Calculated properties

compound  case  theory  mean nearest-neighbour (NN) spacing [Å]  slab thickness d between the centres of the outermost atoms [Å]  minimum interatomic distance [Å]
low cristobalite (SiO<sub>2</sub>)  (001) facet, thickness t = 7.0 Å  DFT-PBEsol  1.585  6.118  1.524